DFT results

r2SCAN run on FePt3 (space group P6_3/mmc), neutral H interstitial defect, 24 atoms/cell finished: D(E) averaged from about 0.4 eV below to about 0.4 eV above EF = 0.714 states/eV per atom, spin polarization around the Fermi energy = -28.89 %, net spin magnetization integrated over the cell = 29.62 μ_B, largest atomic spin magnetic moment = 3.579 μ_B
r2SCAN+SOC run on Pt12PdIn3 (space group P4/mmm), neutral Pd-on-In antisite (site 2 of 2), 32-atom cell, from the pure elements (remark: doubtful: it includes the strain energy of another functional's geometry) finished: formation enthalpy = 1.43 eV
HSE06 run on La3BiS2 (space group P-3m1), (11-20)-oriented surface, 8.6 Å slab finished: D(E) averaged from about 0.2 eV below to about 0.2 eV above EF = 0.485 states/eV per atom
rVV10 run on ordered TaSe0.75S1.25 (space group Cm) finished: E_form = -0.97 eV atom⁻¹